DFT results

monoclinic gallium orthovanadate [C2/m]
functional: r²SCAN+rVV10
average volume per atom: 11.2 Å^3/atom

hexagonal Ti<sub>6</sub>BSb<sub>2</sub> [P-62m]
functional: r²SCAN+rVV10
enthalpy of formation: -0.63 eV atom⁻¹

tetragonal beryllium dichloride [I-42d]
functional: DFT (PBEsol)
calculated minimum direct band gap: 6.335 eV

NbPt [Amm2], -0.5% uniaxial strain along [001]
functional: SCAN+rVV10
electronic density of states near the Fermi level (within about 0.2 eV): 0.820 states/eV per atom
strain-induced change in total energy: 0.306 meV per atom
uniaxial stress (+ tensile, − compressive): -1.139 GPa

Cs2SiGeH6 [Pm], on the lattice of Rb2SiGeH6
functional: DFT (PBEsol)
static dielectric constant: 6.7

In2Ga2AsP2Sb [P2], +1% biaxial strain in the (100) plane
functional: DFT (r2SCAN)
remark: without LO-TO splitting
top zone-centre optical mode: 309 cm-1

ScIr2Ga2 [I4/mmm]
functional: vdW-DF
electronic density of states near the Fermi level (within about 0.2 eV): 0.539 states/eV per atom

tetragonal Cs<sub>2</sub>MnF<sub>2</sub>Cl<sub>4</sub> [I4/mmm]
functional: PBEsol+DMFT
largest long-lived d-shell local moment in the paramagnetic state: 3.142 μ_B
largest instantaneous d-shell magnetic moment: 3.333 μ_B